Calculated properties

crystal	space group	system	method	remark	result	experiment
amorphous InGaZnO4 (cooled at 270 K/ps)	-	O atom (bonded to 3 Ga and 1 Zn; 3.14 Å from the defect) at an O vacancy holding one H (charge +1; as H on metal; the missing O was bonded to 1 In and 3 Zn; nearest metals Zn at 1.9 Å, Zn at 1.9 Å, Zn at 2.3 Å, In at 2.4 Å and Ga at 3.6 Å)	LAK on r2SCAN geometries	such values missed their lab check; a learned potential made the glass	nuclear quadrupole coupling constant C_Q of ¹⁷O -2.88 MHz	-
rutile cell of 8 TiO<sub>2</sub> formula units in which zirconium replaces 1 of the titanium atoms	-	monoclinic Cm structure, constrained to the MoO<sub>2</sub> lattice in the (110) film plane	r2SCAN+rVV10	not checked against measurements; for one orientation of the dopants	strain energy relative to the unstrained cell 234.3 meV per formula unit; mean in-plane stress (positive for tension) -14.0 GPa; in-plane strain ε<sub>∥</sub> applied via the basal lattice parameter (> 0 for tension) 4.81 %; in-plane misfit strain from the c lattice constant (tensile positive) -7.07 %	-
Al8Mo3	C2/m	0.2 at.% excess Mo, cell with β = 101°	PBEsol + transition-state theory with r2SCAN vibrations	the same calculation in r2SCAN missed its lab check on diffusion in compounds; a lower path may exist	diffusion activation energy Q of Al along [100] for net transport, not tracer diffusion, at 300 °C 2.68 eV; log10 of the mass-transport (non-tracer) diffusion coefficient of Al along the a axis in cm²/s at 100 °C -37.9; log10 of the mass-transport (non-tracer) diffusion coefficient of Al along the a axis in cm²/s at 300 °C -25.2; log10 of the mass-transport (non-tracer) diffusion coefficient of Al along the a axis in cm²/s at 400 °C -21.7	-
Sn substituting for Al at the Σ3 (112)[1-10] symmetric tilt grain boundary in CsCl-type RuAl	-	most stable site, one solute atom per 0.87 nm²	r2SCAN	the host has moments that may be an artifact	shortest Sn-Ru distance from the solute 2.63 angstrom; shortest Sn-Al distance from the solute 3.04 angstrom; Bader partial charge of the Sn impurity atom 0.58 e; atomic volume of the Sn solute (Voronoi) 14.7 Å³	-
reaction C2H4* → 2 CH2* on Si-terminated hexagonal MoSi2(10-11)	-	-	RPBE//rev-vdW-DF2	a much lower path may exist	reaction barrier measured from the adsorbed reactant 1.75 eV; apparent activation barrier, referenced to the gas-phase reactant 0.86 eV	-
half-Heusler MgNiSb	No. 216	-	RPBE	-	a 6.150 angstrom	a = 6.048 Å (cubic fluorite-like)
atomic H adsorbed on Al-terminated γ-TiAl(110)	-	-	rev-vdW-DF2	-	shortest H–Al bond length between adsorbate and surface 1.89 angstrom; shortest H–Ti bond length between adsorbate and surface 1.91 angstrom	-
gas-phase dissociation HfCl2(OiPr)⁻ → HfCl(OiPr)⁻ + Cl	-	-	ωB97M-V//ωB97X-D3(BJ)	not checked against measurements	dissociation energy D_0 5.30 eV	-
the gas-phase dissociation Me2S2⁺ → CH3SS + CH3⁺	-	parent molecule: dimethyl disulfide	ωB97M-V//ωB97X-D3(BJ)	not checked against measurements	dissociation energy D_0 4.25 eV	-
Ca-substituted perovskite BaTiO<sub>3</sub> (4 Ca on Ba sites per 8 formula units)	-	single SQS, fully relaxed, space group Pmm2, pseudocubic a ≤ b ≤ c	PBEsol on r2SCAN+rVV10 geometries	not checked against measurements	site-averaged aa component of the Ti Born effective charge tensor 6.70 e; mean Born effective charge Z*<sub>bb</sub> of Ti 6.67 e; average dynamical effective charge of titanium in the c direction 5.11 e; site-averaged aa component of the O Born effective charge tensor -3.10 e; mean Born effective charge Z*<sub>bb</sub> of O -3.10 e; average dynamical effective charge of oxygen in the c direction -2.63 e	-
second intermediate in the aqueous cleavage of the Si-O bond of SiF2-O in the ring SiF2O(SiH2O)2 (a cluster model of strained SiO2) by F⁻	-	3 further explicit waters, etchant at 1 mol/L, associative path; at this point: adduct	ωB97M-V/SMD//B3LYP-D4	-	Si-O Wiberg bond order (bond to the leaving group) 0.53; IAO-derived charge of the silicon center 1.93 e; IAO atomic charge on the departing O atom -1.01 e	-
CHC/Mo(321)	-	slab area 1.11 × 10⁻¹⁴ cm² per cell	rev-vdW-DF2	a forced packing, past saturation	E<sub>f</sub> per adsorbate at 11.7 nm⁻² (average, referenced to CH<sub>4</sub>(g) and H<sub>2</sub>(g)) 2.55 eV	-